## tetragonal InGa2Al2N5 [No. 107]
HSE06 results
unit cell dimension a: 3.016 Å
c: 21.27 Å
density: 6.491 g/cm³
nearest-neighbor distance averaged over all atoms: 2.023 Å
shortest nearest-neighbor distance: 1.975 Å

## tetragonal Ta4WCr [No. 123], V_Ta[0] center (next to 1 Cr, 9 Ta and 4 W), periodic cell with 24 atoms
HSE06 results
density of electronic states g(E) within roughly 0.4 eV on either side of the Fermi level: 0.752 states/eV per atom
spin polarization P close to the Fermi level: -15.18 %
net magnetic moment of the simulation cell (spin only): 3.708 μB
highest spin moment of any atom: 2.709 μB

## trigonal NaIrS2 [No. 164], (11-20) slab, 7.3 Å thick
HSE06 results
remark: doubtful: it includes the strain energy of another functional's geometry
E_surf: 1.22 J m⁻²

## Cs2SiH2F4 [C2/m], (010) surface, 8.8 Å film
N12-SX results
calculated energy band gap: 4.97 eV